Computed values

In3Ga2Sn2 (C2/m), (100) surface, 10.2 Å film by DFT-HSE06 (remark: doubtful) => WF 4.0 eV